Formula & Space group & System & Method & Remark & Result \\
\hline
beta-gallium sesquioxide & - & defect pair of an oxygen-site vacancy and carbon on the oxygen site, O sites with 3 Ga ligands, mean bond length 1.91 Å, and 4 Ga ligands, mean bond length 2.01 Å, net spin moment 1 μB when the charge is +1 and 0 μB when it is 0, metastable geometry at charge +1 & HSE06 & one charge is never the lowest (negative U); the host also self-traps holes; such barriers missed their lab check, and real ones can be far lower & Marcus barrier for hole capture in charge state 0 0.25 eV \\
bixbyite In2O3 & Ia-3 & Mo on In's site next to a vacancy of In, on the In site with 6 O neighbours at a mean 2.18 Å and the In site with 6 O neighbours at a mean 2.19 Å, net spin 1 μB at charge +1 and 0 μB at charge 0 & DD-r²SCAN & one charge is never the lowest (negative U); the host also self-traps holes; such barriers missed their lab check, and real ones can be far lower & Marcus barrier for hole capture in charge state 0 0.04 eV \\
GaP (gallium monophosphide) & - & phosphorus interstitial, spin state with total moment 0 μB for defect charge +1 and 1 μB for defect charge 0, metastable form of the defect at charge +1 & HISS & other motions may carry the capture; such barriers missed their lab check, and real ones can be far lower & E_b (Marcus), electron capture, q = +1 2.33 eV \\
anatase titanium(IV) oxide & - & nitrogen on the oxygen site, spin state with total moment 2 μB for defect charge +3 and 1 μB for defect charge +2, metastable form of the defect at charge +2 & HISS & one charge is never the lowest (negative U); the host also self-traps holes; such barriers missed their lab check, and real ones can be far lower & Marcus barrier for hole capture in charge state +2 0.18 eV \\